{"compound": "Ca3Cr2LaO8", "space_group": "Amm2", "method": "r2SCAN", "largest spin moment on one atom [μB]": 2.560}
{"compound": "Cu8Gd3In", "space_group": "P63/mmc", "method": "PBE+U", "largest spin moment on one atom [μB]": 7.030}
{"compound": "EuFe9Ga2", "space_group": "I41/amd", "method": "PBE+U", "largest spin moment on one atom [μB]": 6.720}
{"compound": "Bi2O9V4", "space_group": "Pbam", "method": "PBE+U", "largest spin moment on one atom [μB]": 1.920}
{"compound": "La2NiO6Sn", "space_group": "P21/c", "method": "r2SCAN", "largest spin moment on one atom [μB]": 1.661}
{"compound": "AgCrS4Zr", "space_group": "P2/m", "method": "r2SCAN", "largest spin moment on one atom [μB]": 3.005}
{"compound": "Dy2IrNi", "space_group": "Fm-3m", "system": "uniaxially strained by +1.5% along [001], zero transverse strain", "method": "PBEsol", "largest spin moment on one atom [μB]": 4.691}
{"compound": "AlFeO3", "space_group": "R32", "system": "under an applied pressure of 4 GPa", "method": "r2SCAN", "largest spin moment on one atom [μB]": 3.771}